DFT results

Measurements on TiN (Fm-3m) find a work function of 4.5 eV. r2SCAN+rVV10 on rescaled PBEsol geometries gives the (243) TiN surface (space group Fm-3m) (unreconstructed, vicinal to N-ended (111), second lowest-energy edge termination in PBEsol at midway chemical potentials, whose least coordinated atom is N with 2 neighbours, stoichiometric) (remark: not checked against measurements) a workfunction of 6.6 eV.
r2SCAN+rVV10 predicts that the reaction Si-H + H2S → Si-SH + H2 of one molecule with one Si-H bond in amorphous Si40C44H60 (SiC:H, [H] = 42 at.%) (at one 1.49 Å bond picked for a low product, with the attacked Si bonded to 1 H and 3 C, and the leaving H to 1 Si, in the product) (remark: the glass is a bond-switching model) has a Bader charge on Si at the site of attack of 2.74 e and a net Bader charge on the reacting molecule's S of -0.68 e.
RPBE on rescaled r2SCAN geometries gives H at a vacancy trap on the Nb sublattice of NbB2 (space group P6/mmm) (H next to 1 B) (remark: not checked against measurements; the real crystal is probably full of vacancies, unlike this ideal one) a binding energy E_b between the vacancy and the H interstitial (zero-point vibrations omitted, positive if binding is favourable) of 1.07 eV and a H–vacancy binding energy (relative to interstitial H, positive for attraction, with r2SCAN ZPE correction) of 1.10 eV.
detailed balance with unit sticking on rev-vdW-DF2 gives Rh(acac)(cod) adsorbed on Rh(100) (acac: acetylacetonate, cod: 1,5-cyclooctadiene) (remark: this method missed its lab check on binding energies; some starts fell apart, so it may be short-lived) a log10 of the rate constant for desorption in s⁻¹ at 200 °C of -15.6, a log10 of the rate constant for desorption in s⁻¹ at 300 °C of -9.4 and a log10 of the rate constant for desorption in s⁻¹ at 400 °C of -5.1.